Calculations on ordered Hf0.25Zr0.5Ti0.25N (P-6m2) with HSE06 yield a theoretical band gap of 0.0 eV.
With r²SCAN, we obtain for the (0001) surface of VCo3 (R-3m) (13.9 Å film) (remark: doubtful) a mean distance to the nearest neighbour of 2.430 Å, a distance between the film's outermost nuclei of 12.13 Å and a shortest distance between two atoms of 2.410 Å.
With HISS, we obtain for the La2RhPdGe4(110) surface (Amm2) (4.6 Å thick film) (remark: doubtful: it includes the strain energy of another functional's geometry) a surface energy of 1.2 J/m2.
Calculations on the TaV3Ga2C2(11-20) surface (P3m1) (5.9 Å thick film) with HSE06 yield a theoretical band gap of 0.0 eV.
Calculations on the (110) surface of V2CrCo (P4/mmm) (4.1 Å film) with N12 yield a net moment of 0.1 μB/atom.
With PBEsol, we obtain for CaMg5Ag2 (Immm) a volume of 23 Å³/atom.
With PBEsol, we obtain for a neutral Sn vacancy in SnSi4C (Imm2) (30-atom cell, from the pure elements) a defect formation energy of 0.4 eV.
With SevenNet-0 (machine-learned potential), we obtain for potassium hexafluororhodate(IV) (K2RhF6) (P-3m1) a volume of 16 Å³/atom.